In3GaAs2Sb2 (Amm2), Cd substituting for In (site 2 of 2), 1 in 12 by r2SCAN meta-GGA -> ΔE_sub 0.76 eV
Ba₂AuP(112̄0) slab (R3m, no. 160), 4.6 Å film by BEEF-vdW -> electron affinity (EA) 2.23 eV